First-principles data

PtGe₂ (platinum germanide) (space group #58), (001) facet, 7.3 Å thick by rev-vdW-DF2 → work function φ 4.80 eV
rock-salt HfN (space group #225), (001) facet, 13.5 Å thick by PBEsol → work function φ 2.36 eV; vs experimental value: HfN (Fm-3m): work function = 3.7 eV
MgPtO₂ (magnesium platinum oxide) (space group #166), (112̄0) facet, 7.4 Å thick by PBE → work function φ 4.41 eV
SnBi₂Te₄ (tin bismuth telluride), I_Te center (6-fold site) in a sheet, 6.25% I doping by r2SCAN → work function φ 3.99 eV
CoCu₃ intermetallic (space group #221), (111) facet, 6.1 Å thick by PBE → work function φ 4.82 eV
HfTiSi4 (space group Amm2), (010) surface, 7.2 Å film by WC → work function φ 4.56 eV
PtNiAl₃ intermetallic (space group #156), (112̄0) facet, 4.1 Å thick by PBE → work function φ 4.71 eV
CdNiTiTe₄ (cadmium nickel titanium telluride), two-dimensional crystal by PBE (remark: doubtful) → work function φ 4.60 eV
Ta₄RuNi intermetallic (space group #97), (100) facet, 12.5 Å thick by PBE → work function φ 4.02 eV
NiCu₂ intermetallic, film, in (111) orientation,, thickness ≈ 13 Å, Pt substituted for the outermost Cu by PBEsol → work function φ 5.65 eV
TiNbRu₂ intermetallic (space group #225), (110) facet, 6.6 Å thick by r2SCAN → work function φ 4.58 eV
La₂PtAu intermetallic (space group #38), (010) facet, 3.9 Å thick by PBEsol → work function φ 2.57 eV
NiIn₂ intermetallic (space group #140), (100) facet, 9.5 Å thick by PBEsol → work function φ 3.99 eV
ordered Mg₀.₆Zn₀.₄O (space group #12), (100) facet, 4.3 Å thick by PBE → work function φ 5.33 eV
CrO₂ (chromium oxide), film, in (001) orientation,, thickness ≈ 7 Å, S substituted for the outermost O by WC → work function φ 5.35 eV
Ta₂W₂Mo intermetallic (space group #8), (010) facet, 6.7 Å thick by r²SCAN+rVV10 → work function φ 4.91 eV
NbMoSe₄ (niobium molybdenum selenide) (space group #8), two-dimensional crystal, 1-layer by rev-vdW-DF2 → work function φ 5.70 eV
CoB (cobalt boride) (space group #62), (001) facet, 3.9 Å thick by RPBE → work function φ 4.86 eV
NbSSe (space group P63mc), sheet, 4 layers by PW91 (remark: doubtful) → work function φ 5.90 eV
tetragonal Mn2As (space group P4/nmm), (001) surface, 6.3 Å film by PBE → work function φ 3.79 eV
MnFe₆ intermetallic (space group #12), (100) facet, 4.4 Å thick by PBE → work function φ 4.20 eV
T′-Nd2CuO4 (space group I4/mmm), (100) surface, 3.9 Å film by PBE → work function φ 4.12 eV
Ir2GaPb (space group P-6m2), (11-20) surface, 7.9 Å film by optB88-vdW → work function φ 4.78 eV
B33 HfNi (space group #63), (010) facet, 9.7 Å thick by PBEsol → work function φ 3.94 eV